NiCo2Ta (R-3m) by DFT (r2SCAN) => mean atomic volume 11.8 A^3/atom
(110) GaP in contact with Ag by our DFT code (r2SCAN) => Schottky barrier to the conduction band 1.54 eV; vs expt.: Ag on GaP: Schottky barrier for electrons = 1.2 eV (298 K, chemically prepared surface, photoresponse)
Cd recoil in GaAs under −2% strain by PBEsol Born-Oppenheimer dynamics with relativistic knock-on kinematics => incident-electron energy threshold for knock-on damage 272 keV
AuYSi (P63/mmc) by DFT (r2SCAN) => theoretical density 8.40 g cm⁻³, energy above the convex hull of competing phases -29 meV atom⁻¹, cohesive energy 4.99 eV/atom, Fermi-level density of states 0.44 per eV per atom
NaSbClF5 (P1) by hybrid DFT (HSE06) => theoretical bandgap energy 5.51 eV
CH3SH molecule on a single Ge dimer of the germanium (100) surface strained by −3% by PySCF (PBE-D3) => BE of the undissociated molecule 0.937 eV, hydrogen transfer barrier 0.113 eV, dissociative adsorption energy (positive if bound) 2.09 eV, stabilization of the dissociated state relative to the intact adsorbate 1.15 eV
GaAs, doped with 10^19.2 cm⁻³ Be, grown at 900 °C with anion share 0.7 and 10^−1 bar of hydrogen, annealed at 400 °C by VASP (PBEsol) (remark: in holes, at the solubility limit) => log10 of the doping limit in cm⁻³ 20.89
Cd6PdRb2 (C2/m) by DFT (r2SCAN) => theoretical density 4.95 g cm⁻³, energy above the convex hull of competing phases 61 meV atom⁻¹, cohesive energy 1.45 eV/atom, Fermi-level density of states 0.39 per eV per atom
Cd3Nb (Pm-3m) by DFT-PBEsol => theoretical bandgap energy 0.00 eV
IrMg3 (P63cm) by DFT (r2SCAN) => ΔEf -0.35 eV/atom
Be2PtNi (Fm-3m) by DFT-PBE => theoretical density 10.99 g cm⁻³, energy above the convex hull of competing phases -36 meV atom⁻¹, cohesive energy 5.07 eV/atom, Fermi-level density of states 0.40 per eV per atom
AlAsO4 (Cmmm) by DFT (r2SCAN) => theoretical density 5.13 g cm⁻³, energy above the convex hull of competing phases 10 meV atom⁻¹, cohesive energy 5.14 eV/atom; vs expt.: AlAsO4 (P3121): density = 3.25 g/cm³